formula  space group  case  lab value  functional  result
CoFePb2O6  Fm-3m, no. 225  -  -  LDA  density 9.791 g/cm³; mean distance to the nearest neighbour 2.033 Å; lattice constant a 7.513 Å; mean distance from the Pb site to its 12 nearest neighbours 2.656 Å
ordered Ta0.5Nb0.5C  P-6, no. 174  -  -  PBEsol  density 10.37 g/cm³; mean distance to the nearest neighbour 2.152 Å; lattice constant a 5.248 Å; lattice constant c 6.003 Å; mean distance from the C site to its 5 nearest neighbours 2.178 Å
wurtzite AlP  P63mc  -  AlP (cubic, F-43m): density = 2.4 g/cm³ (300 K)  PBEsol  density 2.355 g/cm³; mean distance to the nearest neighbour 2.365 Å; lattice constant a 3.859 Å; lattice constant c 6.337 Å; mean distance from the Al site to its 4 nearest neighbours 2.368 Å
Ga8ScK  C2/m, no. 12  -  -  PBEsol  density 5.400 g/cm³; mean distance to the nearest neighbour 2.639 Å; lattice constant a 11.38 Å; lattice constant b 4.559 Å; lattice constant c 8.127 Å; β of the conventional cell 110.6 °
titanium carbide (TiC)  P63mc, no. 186  -  TiC (face centered cubic, Fm-3m): density = 4.92 g/cm³  PBEsol  density 4.314 g/cm³; mean distance to the nearest neighbour 2.024 Å; lattice constant a 3.528 Å; lattice constant c 8.553 Å; mean distance from the Ti site to its 4 nearest neighbours 2.068 Å
LaIr2  Fd-3m  -1.2% uniaxial strain along [110]  -  PBE  density 15.08 g/cm³; mean distance to the nearest neighbour 2.873 Å; shortest distance from Ir to its first shell of neighbours 2.702 Å; longest distance from Ir to its first shell of neighbours 2.740 Å; mean transverse strain 0.399 %
SnZrO4  I-4m2, no. 119  -  -  PBEsol  density 5.372 g/cm³; mean distance to the nearest neighbour 2.058 Å; lattice constant a 3.962 Å
RuMgP2  R3m, no. 160  -  -  PBEsol  density 3.850 g/cm³; mean distance to the nearest neighbour 2.300 Å; lattice constant a 3.774 Å; lattice constant c 19.65 Å; mean distance from the Mg site to its 4 nearest neighbours 2.535 Å
Ir6NbBaSi4  P6/mmm, no. 191  -  -  PBEsol  density 12.84 g/cm³; mean distance to the nearest neighbour 2.531 Å; lattice constant a 5.509 Å; lattice constant c 7.363 Å; mean distance from the Nb site to its 20 nearest neighbours 3.287 Å
ordered Sb0.5As2.5Ga2  I-4, no. 82  -  -  r2SCAN  density 5.172 g/cm³; mean distance to the nearest neighbour 2.500 Å; lattice constant a 9.193 Å; lattice constant c 5.891 Å; mean distance from the Sb site to its 4 nearest neighbours 2.805 Å
double perovskite BiYBa2O6  Fm-3m, no. 225  -  a = 8.568 Å (ordered perovskite)  PBE  density 6.796 g/cm³; mean distance to the nearest neighbour 2.318 Å; lattice constant a 8.678 Å; mean distance from the Bi site to its 6 nearest neighbours 2.118 Å
SrHgAsBr  Pmm2  -  -  PBEsol  density 6.274 g/cm³; mean distance to the nearest neighbour 2.812 Å; lattice constant a 4.678 Å; lattice constant b 5.899 Å; lattice constant c 4.249 Å; mean distance from the Hg site to its 2 nearest neighbours 2.562 Å
CdMg14Sb  P-6m2, no. 187  -  -  r2SCAN  density 2.685 g/cm³; mean distance to the nearest neighbour 3.125 Å; mean distance from the Cd site to its 12 nearest neighbours 3.147 Å
face-centered tetragonal indium  -  3 GPa  In (face-centred tetragonal, I4/mmm) at ambient pressure: density = 7.31 g/cm³ (293 K)  PBE  density 7.431 g/cm³; mean distance to the nearest neighbour 3.282 Å; change in volume -6.748 %
cadmium sulfide (CdS)  P3121, no. 152  -  CdS (phase not stated): density = 4.82 g/cm³ (single crystal, hexagonal, class 6mm)  PBEsol  density 5.488 g/cm³; mean distance to the nearest neighbour 2.540 Å; lattice constant a 4.010 Å; lattice constant c 9.418 Å; shortest distance from Cd to another atom 2.540 Å
ordered K0.5Li0.5CuTe  P-3m1, no. 164  -  -  PBE  density 4.973 g/cm³; mean distance to the nearest neighbour 2.818 Å; lattice constant a 4.421 Å; lattice constant c 8.448 Å; mean distance from the K site to its 6 nearest neighbours 3.532 Å
Hf3Si3N8  R-3m, no. 166  -  -  PBE  density 7.884 g/cm³; mean distance to the nearest neighbour 1.903 Å; lattice constant a 6.029 Å; lattice constant c 14.69 Å; mean distance from the Hf site to its 6 nearest neighbours 2.161 Å
Bi2TiAlO6  P4/mmm  -  -  PBE  density 8.302 g/cm³; mean distance to the nearest neighbour 2.074 Å; lattice constant a 3.897 Å; lattice constant c 7.757 Å; mean distance from the Ti site to its 6 nearest neighbours 1.963 Å
titanium dioxide (TiO2)  Pnma, no. 62  -  TiO2 (rutile, P42/mnm): density = 4.24 g/cm³ (specific gravity)  PBEsol  density 2.664 g/cm³; mean distance to the nearest neighbour 1.827 Å; lattice constant b 3.731 Å; lattice constant c 8.991 Å; shortest distance from Ti to another atom 1.774 Å
Pd3Hf  R-3m, no. 166  -  -  r2SCAN  density 13.09 g/cm³; mean distance to the nearest neighbour 2.787 Å; lattice constant a 5.617 Å; lattice constant c 20.80 Å; mean distance from the Pd site to its 12 nearest neighbours 2.815 Å
ordered In0.5Ga0.5AlO3  R32, no. 155  ordered R32 structure with 0% unlike-atom pairs  -  PBEsol  density 5.639 g/cm³; mean distance to the nearest neighbour 1.923 Å; lattice constant a 5.035 Å; lattice constant c 26.92 Å
InTl2SbS4  P-42c, no. 112  -  -  PBE  density 5.314 g/cm³; mean distance to the nearest neighbour 2.688 Å; lattice constant a 7.837 Å; lattice constant c 7.871 Å
alpha-tin  Fd-3m, no. 227  +0.8% uniaxial strain parallel to [001]  unstrained Sn (gray tin, Fd-3m): density = 5.75 g/cm³  PBEsol  density 5.668 g/cm³; mean distance to the nearest neighbour 2.827 Å; shortest distance from Sn to its first shell of neighbours 2.827 Å; longest distance from Sn to its first shell of neighbours 2.827 Å; mean transverse strain -0.269 %
AlGaScN3  Cc, no. 9  -  -  PBEsol  density 4.283 g/cm³; mean distance to the nearest neighbour 1.932 Å; lattice constant a 9.865 Å; lattice constant b 5.687 Å; lattice constant c 5.078 Å; β of the conventional cell 90.08 °